Calculated properties

B2GP-PLYP-D3(BJ)//ωB97X-D3(BJ) run on gaseous HfOI, name: iodooxohafnium (remark: not checked against measurements) finished: vertical ionisation energy (VIE) = 7.45 eV, adiabatic ionisation potential (AIP) = 7.42 eV, adiabatic EA = 1.96 eV
CCSD(T)//ωB97X-D3(BJ) run on gaseous WO2H2, name: dihydridodioxotungsten (remark: not checked against measurements) finished: vertical ionisation energy (VIE) = 11.95 eV, adiabatic ionisation potential (AIP) = 11.84 eV, vertical EA = 1.52 eV, adiabatic EA = 1.95 eV, vertical photodetachment energy of the anion = 2.46 eV
CCSD(T)//ωB97X-D3(BJ) run on gaseous TaF(OH), name: fluoro(hydroxo)tantalum (remark: not checked against measurements; a ground state's spin is unsure) finished: vertical ionisation energy (VIE) = 7.65 eV, adiabatic ionisation potential (AIP) = 7.39 eV, vertical EA = 1.06 eV, adiabatic EA = 1.09 eV, vertical photodetachment energy of the anion = 1.11 eV
ωB97M-V//ωB97X-D3(BJ) run on gaseous GaMe2(OAc), name: (acetato)dimethylgallium (remark: not checked against measurements) finished: vertical ionisation energy (VIE) = 9.94 eV, adiabatic ionisation potential (AIP) = 8.98 eV